First-principles data

According to r2SCAN+rVV10, NiO8ICl (R3, rhombohedral) has a net magnetic moment of 0.18 μB/atom.